{"formula": "Rb2SnH6", "sg": "No. 164", "xc": "r2SCAN", "hole effective mass mh* harmonically averaged over directions [m_e]": 0.930}
{"formula": "Fe3Ni2", "sg": "No. 139", "xc": "HSE06", "volume [Å³/atom]": 11.8}
{"formula": "beta-Al2TiO5", "sg": "No. 63", "case": "uniaxial strain ε = +2.4% along [010]", "observed": "unstrained Al2TiO5 (Cmcm): refractive index 2.06 (at 589 nm, greatest principal value)", "xc": "r²SCAN+D3(BJ)-ATM", "average high-frequency dielectric constant": 3.862, "mean long-wavelength refractive index": 1.965}
{"formula": "In2Ga2S3Se", "sg": "No. 8", "case": "+2% equibiaxial strain in (100)", "xc": "HSE06+D3(BJ)", "calculated direct band gap [eV]": 1.397, "ΔE vs. the undeformed cell [meV per atom]": 6.465, "mean in-plane stress σ∥ (positive = tensile) [GPa]": 2.109}
{"formula": "Y4As3Sb", "sg": "Cmmm", "case": "on the lattice of Sc4As3Sb", "xc": "MN12-L", "electronic density of states near the Fermi level (within about 0.2 eV) [states/eV per atom]": 0.104}
{"formula": "Ag3TaSSe3", "sg": "No. 160", "xc": "HSE06", "remark": "doubtful: it includes the strain energy of another functional's geometry", "heat of formation [eV per atom]": -0.57}
{"formula": "Cs2RbK3At6", "sg": "No. 8", "xc": "r2SCAN", "CBM effective mass [m_e]": 0.29}
{"formula": "Ta2FeCoPt4", "sg": "No. 65", "case": "at the lattice parameters of Ta2FeCoNi4", "xc": "PET-OMat-S (machine-learned potential)", "lowest optical phonon frequency at Γ (imaginary shown as negative) [cm⁻¹]": 79.12}
{"formula": "BiGaO3", "sg": "No. 26", "xc": "LDA", "calculated band gap Eg [eV]": 2.49}
{"formula": "CaAl2C2", "sg": "P-3m1", "xc": "HSE06", "calculated band gap Eg [eV]": 1.60}
{"formula": "CaIr2O6", "sg": "No. 162", "xc": "HSE06", "calculated band gap Eg [eV]": 0.00}
{"formula": "In3Ga3SSe5", "sg": "Cm", "case": "+0.5% biaxial strain in the (001) plane", "xc": "HSE06+D3(BJ)", "calculated direct band gap [eV]": 1.487, "ΔE vs. the undeformed cell [meV per atom]": 0.277, "mean in-plane stress σ∥ (positive = tensile) [GPa]": 0.339}
{"formula": "Sr3Se2Te", "sg": "No. 164", "xc": "PET-OMAD-S (machine-learned potential)", "second-order elastic constant C44 [GPa]": 33.89, "VRH Poisson's ratio": 0.239, "longitudinal acoustic velocity (polycrystalline average) [km s⁻¹]": 3.950, "S-wave velocity of the polycrystalline material [km s⁻¹]": 2.313, "Debye temperature from elastic constants [K]": 241.2}
{"formula": "sudovikovite (PtSe2)", "case": "+0.75% shear, axes [11-20] and [0001]", "xc": "r²SCAN+D3(BJ)", "remark": "without LO-TO splitting", "maximum zone-center phonon frequency (no LO-TO splitting) [cm⁻¹]": 228}
{"formula": "Li2CdTi6C3", "sg": "No. 8", "xc": "r2SCAN", "remark": "doubtful", "bulk modulus K [GPa]": 87}
{"formula": "InAl2SbAs2", "sg": "Immm", "xc": "HISS+SOC", "volume [Å³/atom]": 21.5}
{"formula": "CaZrTi2O7", "sg": "No. 5", "observed": "CaZrTi2O7 (zirconolite, C2/c): formation enthalpy -3713.8 kJ/mol (298.15 K, oxide melt solution calorimetry)", "xc": "HSE06", "remark": "doubtful: it includes the strain energy of another functional's geometry", "heat of formation [eV per atom]": -3.33}
{"formula": "Ta2AuZn", "sg": "No. 35", "xc": "HSEsol+SOC", "calculated band gap Eg [eV]": 0.00}
{"formula": "Pt5Cu", "sg": "P4/mmm", "xc": "HSE06", "electronic density of states near the Fermi level (within about 0.2 eV) [states/eV per atom]": 1.085}
{"formula": "Mg4IrCu", "sg": "No. 97", "xc": "PET-OMat-S (machine-learned potential)", "second-order elastic constant C44 [GPa]": 33.90, "VRH Poisson's ratio": 0.296, "longitudinal acoustic velocity (polycrystalline average) [km s⁻¹]": 4.486, "S-wave velocity of the polycrystalline material [km s⁻¹]": 2.414, "Debye temperature from elastic constants [K]": 304.4}
{"formula": "CeAu2In", "sg": "Fm-3m", "observed": "a = 7.09 Å (Heusler type, 298 K, cubic cell doubled relative to CsCl cell)", "xc": "PBEsol", "length of lattice vector a [Å]": 7.000, "density ρ [g cm⁻³]": 12.56, "mean nearest-neighbour (NN) spacing [Å]": 3.031}
{"formula": "Hf3RuIn2", "sg": "P4/mmm", "xc": "r2SCAN", "intrinsic resistivity at 300 K [μΩ·cm]": 94.2}
{"formula": "CsNbO3", "sg": "No. 99", "xc": "r2SCAN", "static εr": 31.6}
{"formula": "In2GaAl3P6", "sg": "No. 157", "xc": "PET-OMat-S+D3(BJ) (machine-learned potential)", "volume [Å³/atom]": 21.9}